Lu2Cu2In (P4/mbm), r2SCAN structure by HSE06 hybrid DFT => G/A (ballistic) across (001) 0.748 ×10¹⁵ S/m², G/A (ballistic) across (100) 0.461 ×10¹⁵ S/m², G/A (ballistic) across (110) 0.439 ×10¹⁵ S/m², G/A (ballistic) across (101) 0.745 ×10¹⁵ S/m², G/A (ballistic) across (111) 0.725 ×10¹⁵ S/m²
the gas-phase reaction [Mo(OH)4]2 → 2 Mo(OH)4 by PBE0-D3(BJ) (remark: not checked against measurements; a ground state's spin is unsure) => dissociation enthalpy ΔH at 298 K 175.9 kJ mol⁻¹, entropy of reaction at 298 K and 1 bar 221 J/(mol K)
bare amorphous InGaZnO4, Cl atom (bonded to Ga of the surface) of reacted SiH2Cl2 (split into ClH2Si (on O and Zn) and Cl (on Ga)), coverage 0.86 per nm² by PBEsol ΔSCF on r2SCAN+rVV10 geometries (remark: its lab check passed, but had no case like this; one small patch, and a learned potential made the glass; other products may be lower) => Cl 2p3/2 core-electron binding energy (CEBE) from the adsorbate-free substrate's vacuum level on a scale anchored to one measured line 204.67 eV
surface reaction CHNC(CH3)NC(ads) + O(ads) → CNC(CH3)NC(ads) + OH(ads) on Rh(111) by harmonic transition-state theory on rev-vdW-DF2 (remark: this method missed its lab check on barriers) => log10(kf/s⁻¹) at 200 °C, per site at unit coverages -1.0, log10(kf/s⁻¹) at 300 °C, per site at unit coverages 1.6, log10(kf/s⁻¹) at 400 °C, per site at unit coverages 3.4, log10 of the reverse rate coefficient in s⁻¹ per surface site at 300 °C, for unit coverages of the reacting species 0.0
otherwise H-covered Ge(001)-2×1, reaction CH3* + H* → CH4(g) (recombinative desorption) at the two atoms of one dimer (Ge-CH3 and Ge-H), 2.56 nm² cell by HSE06-D3(BJ)//r2SCAN+rVV10 with a ωB97M-V cluster correction (remark: not checked against measurements) => reaction energy with products at infinite separation 1.15 eV, ΔE(ads. products), pre-desorption reaction energy 0.95 eV, E_des of the gaseous product 0.21 eV
gaseous ScMe, name: methylscandium by B2GP-PLYP-D3(BJ)//ωB97X-D3(BJ) (remark: not checked against measurements) => adiabatic IP 6.21 eV, vertical electron affinity EA_v 0.39 eV, adiabatic electron affinity 0.53 eV, anion vertical electron detachment energy (VEDE) 0.65 eV
V_O + H near the interface of a-Al2O3 on a-InGaZnO4, within non-crystalline InGaZnO4, 2.5 Å from interface no. 2 by HSE06 hybrid DFT (remark: one site in one model; one charge is only metastable; the glass itself may hold the carrier; the passivant doesn't stay bonded at the defect; includes a wider rearrangement of the stack; its depth differs with its charge; this method missed its lab check) => +3/+1 trap level above the valence band edge of amorphous InGaZnO4 2.72 eV
isolated neutral Ge–Mo atom pair, head-on impact, CM-frame energies, lowest electronic state obtained by scalar-relativistic LDA (remark: not checked against measurements) => classical turning point at 1 eV 1.768 angstrom, classical turning point at 3 eV 1.698 angstrom, classical turning point at 10 eV 1.550 angstrom, classical turning point at 30 eV 1.350 angstrom, classical turning point at 100 eV 1.086 angstrom, classical turning point at 300 eV 0.843 angstrom
gas-phase dissociation TiCl3(OSiMe3) → TiCl2(OSiMe3) + Cl by ωB97M-V//ωB97X-D3(BJ) (remark: not checked against measurements) => ΔE_diss(0 K) 3.81 eV
second transition state in the aqueous cleavage of the Zn-O bond of Zn(OH)(H2O)2-OZn(OH)(H2O)2 (a cluster model of an oxide of In, Ga, Zn or Sn, such as IGZO or ITO) by HBr, 3 further explicit waters, etchant at 1 mol/L, its parts already together, a path on which the metal first binds the new group; at this point: Zn-O forms and Zn-O breaks by ωB97M-V/SMD//B3LYP-D4 => WBI of the Zn–O bond to the leaving group 0.05, IAO charge on the central Zn atom 1.50 e, intrinsic atomic orbital (IAO) charge of the departing oxygen -1.10 e, Wiberg index for the partially formed Zn-O bond 0.12
clean (110) surface of RuAl, surface Al atom (bonded to 6 Ru and 2 Al, and to O of the adsorbate; 0.1 Å above the adsorbate-free surface's top heavy atom) beside intact adsorbed AlMe2(OiPr), coverage 1.00 × 10¹⁴ cm⁻² by PBEsol ΔSCF on r2SCAN+rVV10 geometries (remark: its lab check passed, but had no case like this; at best metastable, as a reacted form is lower) => Al 2p3/2 relative binding energy (substrate line set to zero) 0.67 eV
non-crystalline AlF3, reaction Al* + 3 F* + 3 Sn(acac)2(g) → Al vacancy + Al(acac)3(g) + 3 SnF(acac)(g) at a top Al atom (originally bonded to 5 F), 1.39 nm² supercell by ωB97M-V//r2SCAN+rVV10 (remark: r2SCAN+rVV10 missed its lab check on which materials etch; one site of one small amorphous model) => overall reaction energy per removed atom 2.42 eV